Computed values

DFT (PBEsol) run on the 180° domain wall on (010) in polar orthorhombic (Pca21) Hf0.5Zr0.5O2, with the tetragonal pattern reversed and the polar layers shifted by half a cell, cations ordered in planes that alternate along c (remark: not checked against measurements) finished: domain wall energy per unit area = 349.5 mJ/m², areal energy barrier for the whole domain wall to move by one step, oxygen not leaving its cation tetrahedron = 337.3 mJ/m², ΔP across the domain wall with O confined to its cation tetrahedron = 108.8 μC/cm²
DFT (PBEsol) run on 180° DW on (314̄0) in wurtzite-type ZnO, an IDB* with a kink every 3½ cells, whose step moves those kinks, at +3% biaxial strain across the polar axis (remark: not checked against measurements) finished: domain wall energy per unit area = 142.9 mJ/m², ΔE‡ for a one-step displacement of the whole domain wall, per wall area = 40.0 mJ/m², ΔP across the domain wall = 145.6 μC/cm²
r2SCAN meta-GGA run on 180° DW on (100) in o-HfO₂ (Pca21), with the tetragonal pattern kept and the polar layers shifted by half a cell, strained across the polar axis by 0% along a and -1.5% along b (remark: not checked against measurements) finished: domain wall energy per unit area = 458.2 mJ/m², areal energy barrier for the whole domain wall to move by one step, oxygen not leaving its cation tetrahedron = 4.6 mJ/m², ΔP across the domain wall with O confined to its cation tetrahedron = 109.1 μC/cm²
r2SCAN on r2SCAN+rVV10 geometries run on 180° DW on (112̄0) in wurtzite-type Zn₀.₆₆₇Mg₀.₃₃₃O, the armchair inversion boundary, one random arrangement of 240 sites (remark: not checked against measurements) finished: domain wall energy per unit area = 178 mJ/m², average Peierls-type barrier for one-step motion of a flat domain wall = 119 mJ/m²
HSE06 on r2SCAN+rVV10 geometries run on 180° DW on (101̄0) in wurtzite-type Al₀.₉₁₇Lu₀.₀₈₃N, the zigzag inversion boundary IDB*, one random arrangement of 216 sites (remark: not checked against measurements) finished: domain wall energy per unit area = 195 mJ/m², average Peierls-type barrier for one-step motion of a flat domain wall = 524 mJ/m²
LDA on r2SCAN+rVV10 geometries run on the 180° domain wall on (100) in polar orthorhombic (Pca21) ZrO2, with the tetragonal pattern reversed and the polar layers in register (remark: not checked against measurements) finished: domain wall energy per unit area = 248.9 mJ/m², areal energy barrier for the whole domain wall to move by one step, oxygen not leaving its cation tetrahedron = 788.7 mJ/m²
LDA on r2SCAN+rVV10 geometries run on the 180° domain wall on (11-20) in wurtzite Al0.917La0.083N, the armchair inversion boundary, one random arrangement of 240 sites (remark: not checked against measurements) finished: domain wall energy per unit area = 237 mJ/m², average Peierls-type barrier for one-step motion of a flat domain wall = 266 mJ/m²
r2SCAN on r2SCAN+rVV10 geometries run on 180° DW on (112̄0) in wurtzite-type Zn₀.₅₀₀Mg₀.₅₀₀O, the armchair inversion boundary, one random arrangement of 240 sites (remark: not checked against measurements) finished: domain wall energy per unit area = 171 mJ/m², average Peierls-type barrier for one-step motion of a flat domain wall = 121 mJ/m²